Simulation summary

- intermetallic Nb3Al in Pm-3n, free-standing 1.02 nm diameter [100] nanowire, 24 atoms per unit cell, composition Al6Nb18: RPBE on rescaled r2SCAN geometries highest atom-resolved magnetic moment 0.39 Bohr magnetons, lowest site magnetic moment (largest moment taken as positive) -0.12 Bohr magnetons, sum of local magnetic moments per 24-atom cell 1.20 Bohr magnetons